Computed values

1. BaGa2Se2Te2 (space group Cccm), neutral missing Te atom (V_Te), 42-atom supercell, referenced to the pure elements: HSE06 (remark: doubtful: it includes the strain energy of another functional's geometry) ΔE_f 2.4 eV
2. ordered In0.2Al0.8N (space group Imm2), neutral In on the Al site (In_Al) (site 1 of 2), 50-atom supercell, referenced to the pure elements: r2SCAN ΔE_f 3.5 eV
3. cesium tetrabromogallate (space group Pnma), neutral missing Ga atom (V_Ga), 24-atom supercell, referenced to the pure elements: r2SCAN (remark: doubtful: it includes the strain energy of another functional's geometry) ΔE_f 5.3 eV
4. Pt4Ag5 (space group I4/mmm), neutral Ag on the Pt site (Ag_Pt), supercell of 27 atoms, under silver-rich conditions: r²SCAN+SOC (remark: doubtful: it includes the strain energy of another functional's geometry) ΔE_f -0.1 eV
5. SrZn3Sb3 (space group R-3), neutral interstitial Zn (Zn_i), 28-atom supercell, referenced to the pure elements: GAM (remark: doubtful: it includes the strain energy of another functional's geometry) ΔE_f 0.3 eV
6. ZrMoSi4C6 (space group Pmm2), neutral missing Si atom (V_Si) (site 2 of 4), 48-atom supercell, referenced to the pure elements: r²SCAN+SOC (remark: doubtful: it includes the strain energy of another functional's geometry) ΔE_f 5.5 eV
7. Mo2ZnO4 (space group P-1), neutral Mo vacancy (site 2 of 2), 42-atom cell, from the pure elements: PET-OMAD-S (machine-learned potential) ΔE_f 1.0 eV
8. La2Ni2Sn (space group P4/mbm), neutral missing La atom (V_La), 30-atom supercell, referenced to the pure elements: HSE06 (remark: doubtful: it includes the strain energy of another functional's geometry) ΔE_f 3.7 eV